PBEsol run on ZrO2:Ba (Pca2₁, 3.12% cation-site substitution, 1.56% of O sites vacant for charge balance), film orientation (111), biaxial strain -1%, alloy model: one Zr31BaO63 SQS, domain state: single, tensor axes: 1 = long axis, 3 = P direction from the fluorite reference (remark: not checked against measurements) finished: piezoelectric constant d33,f of a clamped film (along its normal) = -3.51 pm/V
LDA run on polar orthorhombic (Pca21) HfO2 with Be on 3.12% of the cation sites and compensating vacancies on 1.56% of the O sites, (111) film at +2% biaxial strain, one quasi-random Hf31BeO63 cell, single domain, axis 1 the long one and 3 along the polarization as counted from fluorite (remark: not checked against measurements) finished: piezoelectric constant d33,f of a clamped film (along its normal) = 0.29 pm/V
r²SCAN+rVV10 run on wurtzite AlN with Sc on 41.7% of the cation sites, stress-free, one quasi-random Al28Sc20N48 cell, single domain (remark: functionals disagree widely) finished: piezoelectric constant d33,f of a clamped film (along c) = 17.15 pm/V
r²SCAN+rVV10 run on wurtzite Al0.75Sc0.25N doped with O (6.25% of anion sites), charge-compensated by cation vacancies (2.08% of cation sites), (0001) film, +1% biaxial strain, one Al35Sc12N45O3 SQS, single-domain (remark: this method missed its lab check) finished: piezoelectric constant d33,f of a clamped film (along its normal) = 10.12 pm/V
LDA run on HfO2:Sc (Pca2₁, 6.25% cation-site substitution, 1.56% of O sites vacant for charge balance), film orientation (111), biaxial strain -3%, alloy model: one Hf30Sc2O63 SQS, domain state: single, tensor axes: 1 = long axis, 3 = P direction from the fluorite reference (remark: not checked against measurements) finished: piezoelectric constant d33,f of a clamped film (along its normal) = -2.62 pm/V
PBEsol run on ZrO2:Y (Pca2₁, 6.25% cation-site substitution, 1.56% of O sites vacant for charge balance), film orientation (111), biaxial strain -2%, alloy model: one Zr30Y2O63 SQS, domain state: single, tensor axes: 1 = long axis, 3 = P direction from the fluorite reference (remark: not checked against measurements) finished: piezoelectric constant d33,f of a clamped film (along its normal) = -3.66 pm/V
r²SCAN+rVV10 run on Sc-substituted wurtzite GaN (25% cation-site substitution), (0001) film, +3% biaxial strain, one Ga36Sc12N48 SQS, single-domain (remark: this method missed its lab check) finished: piezoelectric constant d33,f of a clamped film (along its normal) = 11.25 pm/V
PBEsol run on wurtzite GaN with Y on 8.33% of the cation sites, (0001) film at +2% biaxial strain, one quasi-random Ga44Y4N48 cell, single domain (remark: the same calculation in r2SCAN+rVV10 missed its lab check) finished: piezoelectric constant d33,f of a clamped film (along its normal) = 4.97 pm/V
PBEsol run on La-substituted wurtzite AlN (16.7% cation-site substitution), (0001) film, 0% biaxial strain, one Al40La8N48 SQS, single-domain (remark: the same calculation in r2SCAN+rVV10 missed its lab check) finished: piezoelectric constant d33,f of a clamped film (along its normal) = 4.65 pm/V
r2SCAN run on wurtzite AlN doped with O (6.25% of anion sites), charge-compensated by cation vacancies (2.08% of cation sites), (0001) film at +3% biaxial strain, Al47N45O3 cell, single domain (remark: the same calculation in r2SCAN+rVV10 missed its lab check) finished: piezoelectric constant d33,f of a clamped film (along its normal) = 7.49 pm/V
r²SCAN+rVV10 run on polar orthorhombic (Pca21) ZrO2 with Lu on 6.25% of the cation sites and compensating vacancies on 1.56% of the O sites, (001) film at +2% biaxial strain, one quasi-random Zr30Lu2O63 cell, single domain, axis 1 the long one and 3 along the polarization as counted from fluorite (remark: not checked against measurements) finished: piezoelectric constant d33,f of a clamped film (along its normal) = -5.92 pm/V
PBEsol run on Gd-substituted wurtzite GaN (16.7% cation-site substitution), (0001) film, -1% biaxial strain, one Ga40Gd8N48 SQS, single-domain (remark: the same calculation in r2SCAN+rVV10 missed its lab check) finished: piezoelectric constant d33,f of a clamped film (along its normal) = 3.38 pm/V
PBEsol run on Pca2_1 Hf0.5Zr0.5O2:(Al,Sc) with 6.25% Al and 6.25% Sc on the cation sublattice and 3.12% charge-compensating V_O on the O sublattice, at zero stress, single quasirandom Hf14Zr14Al2Sc2O62 supercell without domain walls, tensor axes: 1 long axis, 3 along P (P = 0 in fluorite) (remark: not checked against measurements; a more distorted form of the stress-free polar phase is lower) finished: piezoelectric constant d33,f of a clamped film (along c) = -7.15 pm/V
LDA run on wurtzite AlN with Sc on 8.33% of the cation sites, (0001) film at -2% biaxial strain, one quasi-random Al44Sc4N48 cell, single domain (remark: not checked against measurements) finished: piezoelectric constant d33,f of a clamped film (along its normal) = 3.82 pm/V
r2SCAN run on ZrO2:La (Pca2₁, 12.5% cation-site substitution, 3.12% of O sites vacant for charge balance), film orientation (111), biaxial strain 0%, alloy model: one Zr28La4O62 SQS, domain state: single, tensor axes: 1 = long axis, 3 = P direction from the fluorite reference (remark: not checked against measurements; the polar phase is strongly distorted) finished: piezoelectric constant d33,f of a clamped film (along its normal) = -0.25 pm/V
LDA run on Mg-substituted wurtzite ZnO (50% cation-site substitution), (0001) film, +3% biaxial strain, one Zn24Mg24O48 SQS, single-domain (remark: the same calculation in r2SCAN+rVV10 missed its lab check) finished: piezoelectric constant d33,f of a clamped film (along its normal) = 30.91 pm/V
r²SCAN+rVV10 run on In-substituted wurtzite GaN (8.33% cation-site substitution), (0001) film, -1% biaxial strain, one Ga44In4N48 SQS, single-domain (remark: this method missed its lab check) finished: piezoelectric constant d33,f of a clamped film (along its normal) = 1.82 pm/V
LDA run on Hf0.5Zr0.5O2:Al (Pca2₁, 6.25% cation-site substitution, 1.56% of O sites vacant for charge balance), film orientation (111), biaxial strain 0%, alloy model: one Hf15Zr15Al2O63 SQS, domain state: single, tensor axes: 1 = long axis, 3 = P direction from the fluorite reference (remark: not checked against measurements) finished: piezoelectric constant d33,f of a clamped film (along its normal) = -2.49 pm/V
r²SCAN+rVV10 run on ZrO2:Sr (Pca2₁, 3.12% cation-site substitution, 1.56% of O sites vacant for charge balance), film orientation (111), biaxial strain +1%, alloy model: one Zr31SrO63 SQS, domain state: single, tensor axes: 1 = long axis, 3 = P direction from the fluorite reference (remark: not checked against measurements) finished: piezoelectric constant d33,f of a clamped film (along its normal) = -2.07 pm/V
r2SCAN run on Hf0.5Zr0.5O2:Ba (Pca2₁, 3.12% cation-site substitution, 1.56% of O sites vacant for charge balance), film orientation (111), biaxial strain -2%, alloy model: one Zr16Hf15BaO63 SQS, domain state: single, tensor axes: 1 = long axis, 3 = P direction from the fluorite reference (remark: not checked against measurements) finished: piezoelectric constant d33,f of a clamped film (along its normal) = -4.21 pm/V
LDA run on Hf0.5Zr0.5O2:Lu (Pca2₁, 6.25% cation-site substitution, 1.56% of O sites vacant for charge balance), film orientation (111), biaxial strain 0%, alloy model: one Hf15Zr15Lu2O63 SQS, domain state: single, tensor axes: 1 = long axis, 3 = P direction from the fluorite reference (remark: not checked against measurements) finished: piezoelectric constant d33,f of a clamped film (along its normal) = -1.33 pm/V
r²SCAN+rVV10 run on Hf0.5Zr0.5O2:Gd (Pca2₁, 6.25% cation-site substitution, 1.56% of O sites vacant for charge balance), film orientation (001), biaxial strain -3%, alloy model: one Hf15Zr15Gd2O63 SQS, domain state: single, tensor axes: 1 = long axis, 3 = P direction from the fluorite reference (remark: not checked against measurements; functionals disagree widely) finished: piezoelectric constant d33,f of a clamped film (along its normal) = -2.13 pm/V
r2SCAN run on Mg-Ta co-doped wurtzite AlN with 25% Mg and 12.5% Ta on the cation sites, (0001) film, +2% biaxial strain, one Al30Mg12Ta6N48 SQS, single-domain (remark: the same calculation in r2SCAN+rVV10 missed its lab check) finished: piezoelectric constant d33,f of a clamped film (along its normal) = 15.22 pm/V
r²SCAN+rVV10 run on wurtzite AlN with B on 16.7% of the cation sites, (0001) film at 0% biaxial strain, one quasi-random Al40B8N48 cell, single domain (remark: this method missed its lab check) finished: piezoelectric constant d33,f of a clamped film (along its normal) = 2.93 pm/V
PBEsol run on B-substituted wurtzite Al0.75Sc0.25N (8.33% cation-site substitution), (0001) film, -1% biaxial strain, one Al32Sc12B4N48 SQS, single-domain (remark: the same calculation in r2SCAN+rVV10 missed its lab check) finished: piezoelectric constant d33,f of a clamped film (along its normal) = 8.52 pm/V
r2SCAN run on Ga-substituted wurtzite Al0.67Sc0.33N (16.7% cation-site substitution), (0001) film, -1% biaxial strain, one Al24Sc16Ga8N48 SQS, single-domain (remark: the same calculation in r2SCAN+rVV10 missed its lab check) finished: piezoelectric constant d33,f of a clamped film (along its normal) = 7.64 pm/V
LDA run on Mg-Hf co-doped wurtzite AlN with 16.7% Mg and 16.7% Hf on the cation sites, (0001) film, +3% biaxial strain, one Al32Mg8Hf8N48 SQS, single-domain (remark: the same calculation in r2SCAN+rVV10 missed its lab check) finished: piezoelectric constant d33,f of a clamped film (along its normal) = 29.41 pm/V
r²SCAN+rVV10 run on Zn-substituted wurtzite BeO (41.7% cation-site substitution), single-domain, fully relaxed Be28Zn20O48 supercell, one special quasi-random structure (remark: not checked against measurements) finished: piezoelectric constant d33,f of a clamped film (along c) = 2.56 pm/V
r²SCAN+rVV10 run on wurtzite Al0.75Sc0.25N with Ga on 16.7% of the cation sites, (0001) film at +3% biaxial strain, one quasi-random Al28Sc12Ga8N48 cell, single domain (remark: this method missed its lab check) finished: piezoelectric constant d33,f of a clamped film (along its normal) = 14.89 pm/V
r2SCAN run on Mg-Si co-doped wurtzite AlN with 16.7% Mg and 16.7% Si on the cation sites, (0001) film, -2% biaxial strain, one Al32Mg8Si8N48 SQS, single-domain (remark: the same calculation in r2SCAN+rVV10 missed its lab check) finished: piezoelectric constant d33,f of a clamped film (along its normal) = 2.61 pm/V
PBEsol run on polar orthorhombic (Pca21) Hf0.5Zr0.5O2 with Sc on 6.25% of the cation sites and compensating vacancies on 1.56% of the O sites, (001) film at +3% biaxial strain, one quasi-random Hf15Zr15Sc2O63 cell, single domain, axis 1 the long one and 3 along the polarization as counted from fluorite (remark: not checked against measurements) finished: piezoelectric constant d33,f of a clamped film (along its normal) = -7.06 pm/V
PBEsol run on HfO2:Y (Pca2₁, 6.25% cation-site substitution, 1.56% of O sites vacant for charge balance), film orientation (111), biaxial strain -3%, alloy model: one Hf30Y2O63 SQS, domain state: single, tensor axes: 1 = long axis, 3 = P direction from the fluorite reference (remark: not checked against measurements) finished: piezoelectric constant d33,f of a clamped film (along its normal) = -3.78 pm/V